Task: estimate the DFT-HSE06 result for a complex of B on a lattice site and interstitial Mn (B_Si–Mnᵢ) in diamond cubic Si (charge 0, spin 2, about Cs symmetry, nucleus: Si with 4 Si at 2.36 to 2.41 Å and 1 Mn at 2.76 Å, 2.76 Å from the atom with the most spin) (remark: the isotropic part lacks core polarization).
Answer: smallest-magnitude principal value of the ²⁹Si hyperfine tensor -4.13 MHz, middle principal silicon-29 HFC value by magnitude -4.65 MHz and largest-magnitude principal value of the ²⁹Si hyperfine tensor -8.62 MHz